Computed values

Calculations on cubic barium metastannate with MACE-MPA-0 (machine-learned potential) yield a G_H of 83.01 GPa, a Hill-averaged Young's modulus of 206.1 GPa, a c11 of 246.7 GPa, a c12 of 76.04 GPa, a c44 of 81.52 GPa and a Poisson's ratio (Hill) of 0.241. As measured, BaSnO3 (Pm-3m) has a shear modulus of 99.9 GPa (cubic, ceramic), a Young's modulus of 244 GPa (cubic, ceramic) and a Poisson's ratio of 0.22 (ceramic, 298 K, 95% dense, derived from measured E and G).